Simulation summary

r2SCAN meta-GGA gives high-pressure clinoenstatite (MgSiO$_3$) (+1% (100) biaxial strain) a lowest photon energy hν with α ≥ 10 μm⁻¹ of 7.225 eV, a reflectance (589 nm) of 6.107 %, a refractive index at 589 nm of 1.657, an optical constant k at λ = 589 nm of 0.000, a refractive index at 193 nm of 1.886 and an optical constant k at λ = 193 nm of 0.053. As measured, unstrained MgSiO3 (enstatite (orthorhombic)) has a refractive index of 1.65 (at 589 nm, single value). vdW-DF3-opt2 predicts that Y$_3$Co$_4$As$_4$ (space group Immm) has a density of states N(E) averaged over approximately E$_F$ ± 0.4 eV of 0.729 states/eV per atom. GGA-PBEsol predicts that Rh$_3$PO$_7$ (space group R3m) (constrained to the Co$_3$PO$_7$ lattice) has a density of states N(E) averaged over approximately E$_F$ ± 0.4 eV of 0.412 states/eV per atom. r2SCAN meta-GGA predicts that Lu$_2$S$_2$Te (space group P$\bar{3}$m1) (remark: without LO-TO splitting) has a highest Γ-point phonon frequency of 292 1/cm. GGA-PBEsol gives Ba$_2$PbTiO$_6$ (space group Fm$\bar{3}$m) (+1% (001) biaxial strain) (remark: doubtful) an electron effective mass m* of 0.37 m0. GGA-PBEsol gives Ir8Li3CuGe4 (space group I4/mmm) a density of states N(E) averaged over approximately E$_F$ ± 0.4 eV of 0.324 states/eV per atom, a Hill-averaged shear modulus G$_H$ of 92.45 GPa, an E$_{VRH}$ of 241.2 GPa, a C11 of 350.7 GPa, a C12 of 162.1 GPa and a C13 of 125.0 GPa. r2SCAN meta-GGA gives Mg4PtCu3 (space group P4/mmm) a calculated density of 6.565 g/cm3, a mean distance to the closest neighbouring atom of 2.706 Å, a lattice constant a of 4.433 Å, a cell parameter along the c axis of 6.215 Å and an average nearest-neighbor distance at the 8-coordinate Pt site of 2.705 Å. SCAN+rVV10 predicts that Ti2NbGa2 (space group P4/mbm) (remark: doubtful: it includes the strain energy of another functional's geometry) has a formation energy of -0.5 eV/atom. DD-PBE0 gives KScS$_2$ (space group P6$_3$/mmc) a theoretical E$_{gap}$ of 3.2 eV. SCAN gives Yb$_2$AgAuIn$_4$ (space group Amm2) (uniaxial [010] strain of +3%) a density of states N(E) averaged over approximately E$_F$ ± 0.2 eV of 0.310 states/eV per atom. HSE06 hybrid DFT gives CsLiTlBi (space group R3m) a theoretical minimum direct band gap of 1.078 eV. GGA-PBEsol predicts that V$_4$CrCo$_3$ (space group P4/mmm) (+2% (001) biaxial strain) has a lattice constant a of 2.924 Å, a cell parameter along the c axis of 11.12 Å, a calculated density of 7.560 g/cm3, a mean distance to the closest neighbouring atom of 2.482 Å, a shortest bond length from V to its first coordination sphere of 2.479 Å and a distance from V to its farthest first-shell neighbor of 2.924 Å. r2SCAN meta-GGA gives Cs$_2$KIrO$_6$ (space group Fm$\bar{3}$m) an isotropic Poisson ratio (VRH) of 0.280, a polycrystalline P-wave velocity of 3.577 km/s, a polycrystalline shear wave velocity of 1.977 km/s and a Debye temperature from elastic wave velocities of 249.1 K. HSE06 hybrid DFT predicts that Cr$_3$Se$_4$ (space group P$\bar{1}$) has a maximum spin magnetic moment on a single atom of 3.436 μ_B. In experiments on Cr3Se4 (C2/m), the ordered moment is 4 μB (for Cr, 4.2 K, Cr I site). HSE06 hybrid DFT gives B$_4$P$_3$As (space group I$\bar{4}$2m) (uniaxial [001] strain of -3%) a theoretical E$_{gap}$ of 1.3 eV. PET-OMat-S (machine-learned potential) gives ZnZrO$_3$ (space group R3c) (remark: without LO-TO splitting) a highest Γ-point phonon frequency of 712 1/cm. DFT-LDA predicts that Ti$_6$RhPd (space group Pm$\bar{3}$) has a formation energy of -0.4 eV/atom. HSE06 hybrid DFT predicts that MnRu$_4$Pb$_3$ (space group I4/mmm) (+0.8% (001) biaxial strain) has a density of states N(E) averaged over approximately E$_F$ ± 0.4 eV of 0.374 states/eV per atom and a maximum spin magnetic moment on a single atom of 4.381 μ_B. GGA-PBEsol predicts that TiCr$_2$AlC$_2$ (space group P6$_3$/mmc) (remark: without LO-TO splitting) has a highest Γ-point phonon frequency of 689 1/cm. HSE06 hybrid DFT predicts that Pb$_4$CdS$_3$Se$_2$ (space group I4/mmm) (uniaxial [001] strain of +1.2%) has an average transverse strain of -0.069 %. r2SCAN meta-GGA gives K$_2$CdSnCl$_6$ (space group R3) (constrained to the K$_2$CdSnBr$_6$ lattice) a C44 of -27.83 GPa. MACE-MPA-0 (machine-learned potential) gives PdAu (space group Imma) an atomic volume of 17 Å³/atom. r²SCAN+D3(BJ) gives TiSn$_2$VSe$_3$S$_5$ (space group Pm) a density of states N(E) averaged over approximately E$_F$ ± 0.4 eV of 0.372 states/eV per atom, a spin polarisation in the vicinity of the Fermi level of 42.04 % and a maximum spin magnetic moment on a single atom of 1.452 μ_B. SevenNet-0 (machine-learned potential) gives Cr$_4$N$_3$ (space group I4/mmm) (remark: without LO-TO splitting) a highest Γ-point phonon frequency of 529 1/cm.